Calculated properties

Within r²SCAN, indium aluminum phosphide (In3AlP4) in #166 is found to have a lattice parameter a of 3.808 Å, a cell parameter along the c axis of 37.39 Å, a density ρ of 5.256 g/cm3, a mean NN distance of 2.668 Å, a d_min(P–first shell) of 2.572 Å and a maximum distance from P to its first-shell neighbors of 2.764 Å. Pb2Si7C in #160 was studied in PBEsol, where its electronic density of states near the Fermi level (within about 0.2 eV) equals 0.139 states/eV per atom. Within GAM, Zr3Hf3GeSi2 in #189 is found to have a mean atomic volume of 18.9 Å^3/atom. Within PBEsol, intermetallic InPb2 in #139 is found to have an electronic density of states near the Fermi level (within about 0.2 eV) of 0.502 states/eV per atom. intermetallic Mn6Zn7 in #166 was studied in MACE-MPA-0 (machine-learned potential) (remark: not the ground state), where its K0 equals 62 GPa. Within SevenNet-0 (machine-learned potential), intermetallic Fe2CoPdNi4 in #123 is found to have a lowest optical phonon frequency at Γ (imaginary shown as negative) of 83.02 cm-1. cesium manganese iron oxide (CsMnFeO6) in #163 was studied in PET-OMat-S (machine-learned potential) (remark: not the ground state), where its K0 equals 41 GPa. hafnium titanium silicide (HfTi2Si3) in #15 was studied in r²SCAN, where its formation energy equals -0.80 eV per atom.